DFT results

1. polar o-phase (Pca21) HfO2 (001) film with 6 layers of metal ions and vacuum on both sides, unpassivated film, in-plane lattice biaxially strained by -1.5%, c is the polar axis, surface names follow its pre-relaxation polarization: r2SCAN+rVV10 (remark: not checked against measurements) longitudinal in-plane stress along the cell's 4.94 Å side in an equally strained bulk crystal (tension taken as positive) -7.86 GPa, in-plane normal stress of the equally strained bulk transverse to the 4.94 Å lattice vector (positive in tension) -8.32 GPa, magnitude of the in-plane shear stress along the 4.94 Å cell edge in the bulk crystal at the same strain 0.03 GPa